DFT results

When a full inhibitor layer of (3-aminopropyl)triethoxysilane (bound by APTES + H* → SiC7H18NO2* + C2H6O) on amorphous Al2O3 with 7.2×10¹⁴ OH/cm² (0.9 molecules per nm² in a 1.11 nm² surface cell) is calculated with r²SCAN+rVV10 (remark: one more molecule would fit; one patch of a glass that a learned potential made; the slab has a lower form), the average N-Al bond length to the surface is 2.04 Å, the average Si-O bond length to the surface is 1.59 Å, the mean Bader charge summed over the atoms of a molecule's largest adsorbed fragment is 0.85 e and the shift in the slab cell's dipole moment on inhibitor coverage, relative to the uninhibited surface (positive end towards vacuum counted as positive) is 0.37 e Å.